Computed values

crystal	system	method	remark	result
the Cu adatom on fcc Cu(110)	ideal cut	r2SCAN	not checked against measurements	Vineyard attempt frequency along [-110] 3.6 THz; magnitude of the imaginary frequency at the saddle point, along [-110] 1.9 THz
gas-phase dissociative electron attachment e⁻ + GeMe2(OMe)2 → GeMe2(OMe) + OCH3⁻	-	ωB97M-V//ωB97X-D3(BJ)	not checked against measurements	reaction threshold energy from thermochemistry at 0 K 2.54 eV
free-standing (110)-cut membrane of rutile-structured GeO2 (P42/mnm) comprising 4 cationic layers	2×1 periodicity, 2 × (oxygen exchanged for NH) on each of the two faces per 36 Å² cell	r2SCAN+rVV10	not checked against measurements	(d_1,2 − d_bulk)/d_bulk for cation planes numbered from the surface (mean over both sides of the slab) 0.0 %; (d_2,3 − d_bulk)/d_bulk for cation planes numbered from the surface (mean over both sides of the slab) 0.5 %
F-covered Ge(111)	reaction H2(g) + F* → H* + HF(g) (exchange with a surface group; the two bonds swap partners) at a surface Ge atom, 1.25 nm² cell	HSE06-D3(BJ)//r2SCAN+rVV10 with a ωB97M-V cluster correction	not checked against measurements; a state may be no true minimum	energy of the adsorbed products relative to the separated reactants, before desorption -0.21 eV; desorption energy of the gaseous product 0.23 eV
bare Ru(0001)	reaction [C6H17N2Si]* + Ti(NMe2)4 → NMe2* + [C6H17N2Si]Ti(NMe2)3* (Ti(NMe2)4 = tetrakis(dimethylamido)titanium) at a full inhibitor layer of bis(dimethylamino)dimethylsilane (bound by SiMe2(NMe2)2 → SiC6H17N2* + ½ H2; 1.9 per nm²), 1.57 nm² cell	rev-vdW-DF2//r2SCAN+rVV10	not checked against measurements; from a constrained structure, not a true saddle	transition-state energy referenced to the reactants at infinite separation 2.63 eV; E_TS − E_IS, with the adsorbed state as initial state (IS) 3.17 eV
a-InGaZnO4 at a low density of 5.24 g/cm³	O atom (bonded to 1 In and 2 Ga; 2.91 Å from the defect) at an O vacancy holding one H (charge +1; as H on metal; the missing O was bonded to 1 In, 1 Ga and 1 Zn; nearest metals Zn at 1.8 Å, In at 2.0 Å, Ga at 2.8 Å, Zn at 3.0 Å and Zn at 3.3 Å)	HSE06 on r2SCAN geometries	such values missed their lab check; a learned potential made the glass; the structure isn't a minimum in HSE06	oxygen-17 quadrupolar coupling C_Q 5.54 MHz
the gas-phase ligand exchange RhH(CO)4 + SiH2Cl2 → RhCl(CO)4 + SiH3Cl	-	ωB97X-D3(BJ)	-	Rh-Cl distance (new bond, first product) 2.36 angstrom; Mayer bond index for the Rh-Cl bond formed in the first product 0.90; net atomic charge of Rh in the first product by Hirshfeld partitioning 0.23 e; d(Si–H) of the new bond in the second product 1.48 angstrom; Mayer bond order (MBO) of the newly formed Si–H bond in the second product 0.95; q_Hirshfeld(Si) in product 2 0.34 e
(101) surface of α-cristobalite SiO2 with 4.9 Q³ silanols/nm²	band of the Si-O stretch of OH bonded to Si (mixed with the bend of OH bonded to Si; motion of the slab's own bonds; 3 modes per cell) at the reacting site before the step Hf-O-H* + ZrCl4 → Hf-O-ZrCl3* + HCl (earlier: HfCl4 binds at O-H and loses Cl as HCl, then H2O replaces the grafted group's Cl with OH, releasing HCl (three times)), lateral cell size 1.6 nm²	PBEsol	not checked against measurements; rough, from few k-points	sum of the two in-plane components of the infrared intensity per cell 310 km/mol
TiN(100) (clean surface)	reaction [C5H4N]* + Ru(PhEt)(Et-chd) → [C5H4N]Ru(PhEt)* + Et-chd (Ru(PhEt)(Et-chd) = (1-ethyl-1,4-cyclohexadiene)(ethylbenzene)ruthenium) at a full inhibitor layer of pyridine (bound by pyridine → C5H4N* + ½ H2; 4.5 per nm²), lateral cell area: 1.78 nm²	rev-vdW-DF2//r2SCAN+rVV10	not checked against measurements; from a constrained structure, not a true saddle	transition-state energy referenced to the reactants at infinite separation 5.71 eV
rutile SnO2	Si replacing Sn (SiSn), charge +1, spin 1/2, about C2v symmetry, nucleus: Si with 5 O at 1.74 to 1.82 Å, part of the defect, 2.13 Å from the atom with the most spin	PBEsol on HSE06 geometries	the isotropic part lacks core polarization	²⁹Si a_iso 12.5 MHz; axial component b of the ²⁹Si hyperfine tensor (A∥ = a + 2b) -0.07 MHz
hydrogenated amorphous SiC with 42 atomic percent hydrogen (simulated as Si40C44H60)	one CO2 molecule, one amorphous cell, at the diffusion path's bottleneck, nearest atom 1.73 Å from its center in the gas-free matrix, minimum penetrant–matrix distance O–H 2.02 Å	r2SCAN on r2SCAN+rVV10 geometries	not checked against measurements; the glass is a bond-switching model; for the intact gas, which may also react with the glass	E_TS − E_gas for permeation (TS: highest point of the easiest path through the glass, gas: free-gas reference state) 1.44 eV; activation energy for diffusion, from the most stable site to the top of the easiest path through the glass 1.31 eV
wurtzite Al0.75Sc0.25N co-doped with Ca (8.33% of cation sites) and Hf (8.33% of cation sites)	fully relaxed, single Al28Sc12Hf4Ca4N48 SQS	HSE06	-	static k value perpendicular to the c-axis at fixed strain 9.65; static dielectric tensor component ε_33 at fixed strain 14.13